First-principles data

| formula | space group | functional | remark | formation energy [eV per atom] |
|---|---|---|---|---|
| Sc$_{3}$Pd$_{2}$In$_{3}$ | P$\bar{6}$2m | OFR2 | doubtful: it includes the strain energy of another functional's geometry | -0.7 |